| Crystal | Space group | Case | Functional | Density of states within about 0.2 eV of the Fermi level [states/eV per atom] | Spin polarisation near the Fermi level [%] | Largest spin moment on one atom [μB] |
|---|---|---|---|---|---|---|
| Mn₂YSi₂ | I4/mmm, #139 | (100) surface, 5.8 Å slab | HSE12 | 0.334 | 17.37 | 3.784 |